Simulation summary

- orthorhombic Sn₂BaO₃ (001) surface (space group #74), slab thickness = 15.4 Å: HSE06 (remark: doubtful: it includes the strain energy of another functional's geometry) γ_surf 0.21 J/m2
- trigonal NbLi₂F₆ (101̄0) surface (space group #162), slab thickness = 4.3 Å: PBEsol γ_surf 0.29 J/m2
- tetragonal Ir₂NbTiY (100) surface (space group #119), slab thickness = 6.5 Å: HSE06 (remark: doubtful: it includes the strain energy of another functional's geometry) γ_surf 2.08 J/m2
- tetragonal Al₂NiRu₂ (110) surface (space group #107), slab thickness = 8.3 Å: HSE06 (remark: doubtful: it includes the strain energy of another functional's geometry) γ_surf 2.05 J/m2
- orthorhombic Pt₃Fe₂ (100) surface (space group #43), slab thickness = 6.9 Å: LDA (remark: doubtful: it includes the strain energy of another functional's geometry) γ_surf 2.07 J/m2
- trigonal Al₃CuPt (112̄0) surface (space group #156), slab thickness = 4.2 Å: AM05 (remark: doubtful: it includes the strain energy of another functional's geometry) γ_surf 1.55 J/m2
- tetragonal Cu₂STe (110) surface (space group #122), slab thickness = 5.8 Å: PET-OMAD-S (machine-learned potential) γ_surf 0.41 J/m2
- tetragonal Mo₂NbTa (110) surface (space group #123), slab thickness = 4.5 Å: PBEsol γ_surf 2.95 J/m2
- tetragonal SnCs₂Cl₂At₂ (100) surface (space group #139), slab thickness = 13.9 Å: PBEsol γ_surf 0.15 J/m2
- orthorhombic GaNiLa₂Si₂ (010) surface (space group #44), slab thickness = 8.4 Å: PET-OMat-S (machine-learned potential) γ_surf 1.13 J/m2
- RuIr3 (space group Pm-3m), (111) surface, 4.4 Å film: HSE06 (remark: doubtful: it includes the strain energy of another functional's geometry) γ_surf 2.77 J/m2
- TiNb2Mo3 (space group Amm2), (110) surface, 7.8 Å film: r2SCAN+SOC (remark: doubtful: it includes the strain energy of another functional's geometry) γ_surf 2.84 J/m2
- tetragonal AlCo₂Zr₂ (100) surface (space group #127), slab thickness = 10.3 Å: r2SCAN+rVV10 γ_surf 2.38 J/m2
- orthorhombic Nb₂Ti (001) surface (space group #63), slab thickness = 7.1 Å: r2SCAN γ_surf 1.99 J/m2
- monoclinic Cu₃Co (010) surface (space group #12), slab thickness = 7.4 Å: HSE06 (remark: doubtful: it includes the strain energy of another functional's geometry) γ_surf 1.51 J/m2
- Sc2NbZn (space group P4/mmm), (110) surface, 4.3 Å film: PBEsol γ_surf 1.33 J/m2
- tetragonal Sc₂O (001) surface (space group #141), slab thickness = 12.0 Å: vdW-DF-cx (remark: doubtful: it includes the strain energy of another functional's geometry) γ_surf 1.46 J/m2
- tetragonal Pt₃TaMg₂ (101) surface (space group #123), slab thickness = 11.1 Å: MACE-MPA-0 (machine-learned potential) γ_surf 1.69 J/m2
- rhombohedral Sc₃C (112̄0) surface (space group #166), slab thickness = 8.2 Å: HSE06 (remark: doubtful: it includes the strain energy of another functional's geometry) γ_surf 1.57 J/m2
- SrInP (space group Pnma), (100) surface, 11.1 Å film: SCAN+rVV10 (remark: doubtful: it includes the strain energy of another functional's geometry) γ_surf 0.92 J/m2
- tetragonal Hf₄C₃N (110) surface (space group #123), slab thickness = 11.4 Å: r2SCAN+SOC (remark: doubtful: it includes the strain energy of another functional's geometry) γ_surf 1.76 J/m2
- monoclinic Ca₄SrO₅ (010) surface (space group #12), slab thickness = 3.4 Å: SevenNet-0 (machine-learned potential) γ_surf 1.00 J/m2
- cubic AlMn₂W (110) surface (space group #225), slab thickness = 8.3 Å: LDA (remark: doubtful: it includes the strain energy of another functional's geometry) γ_surf 3.26 J/m2
- orthorhombic Mo₃GeSi₅ (110) surface (space group #44), slab thickness = 12.2 Å: r2SCAN γ_surf 2.50 J/m2